{"compound": "Ti vacancy in a stack of amorphous Ta2O5 between TiN(001) electrodes with 5.2 more O per nm²", "system": "topmost electrode plane facing the oxide at interface 1, 5 N + 1 O ligands, Ns = 8.6×10¹³ cm⁻²", "method": "GGA-PBEsol", "remark": "one site in one model; not checked against measurements", "formation energy at the electrode's Fermi level (against hcp Ti) [eV]": 5.01}
{"compound": "Sr_Al in the Mo(110)/a-Al₂O₃/Mo(110) stack with 6.2 excess O per nm²", "system": "2.4 Å from the outermost electrode plane at interface 1, site bonded to 5 O, 8.9×10¹³ cm⁻²", "method": "GGA-PBEsol", "remark": "one site in one model; not checked against measurements", "formation energy at the electrode's Fermi level (against fcc Sr and fcc Al) [eV]": 1.31}
{"compound": "Ti replacing Hf in a stack of amorphous HfO₂ and amorphous SiO₂ between TiN(001) electrodes, O excess 1.7 nm⁻²", "system": "11.4 Å from the electrode's outer plane at interface 1 (with the amorphous HfO2) and 0.8 Å from the boundary between the oxides, in the amorphous HfO2, at a site bonded to 6 O, 8.6×10¹³ per cm²", "method": "LAK", "remark": "one site in one model; includes a wider rearrangement of the stack; not checked against measurements", "formation energy at the electrode's Fermi level (against hcp Ti and hcp Hf) [eV]": 0.28}
{"compound": "Al_Ta substitution in the TaN(001)/amorphous SiO₂/TaN(001) sandwich containing 4.0 extra O per nm²", "system": "2.1 Å from the outermost electrode layer at interface 1, site with 5 N + 1 O nearest neighbours, areal density 8.0×10¹³ cm⁻²", "method": "r2SCAN meta-GGA", "remark": "one site in one model; the defect moves or rebonds away from this site; includes another atom's leaving its site; not checked against measurements", "formation energy at the electrode's Fermi level (against fcc Al and bcc Ta) [eV]": -1.25}
{"compound": "Ti on Al's site in a stack of amorphous Al2O3 between Ru(0001) electrodes", "system": "2.3 Å from the electrode's outer plane at interface 1, at a site bonded to 3 O + 2 Ru, 10.5×10¹³ per cm²", "method": "GGA-PBEsol", "remark": "one site in one model; not checked against measurements", "formation energy at the electrode's Fermi level (against hcp Ti and fcc Al) [eV]": 0.11}
{"compound": "fluorine interstitial in an amorphous HfO₂ capacitor stack with Ru(0001) electrodes", "system": "7.4 Å from the electrode's outermost atomic layer at interface 1, in the amorphous HfO₂, 10.5×10¹³ cm⁻²", "method": "HSE06 hybrid DFT", "remark": "one site in one model; includes another atom's leaving its site; includes a wider rearrangement of the stack; run without spin; only one void was searched; not checked against measurements", "formation energy at the electrode's Fermi level (against F2 molecules) [eV]": -4.73}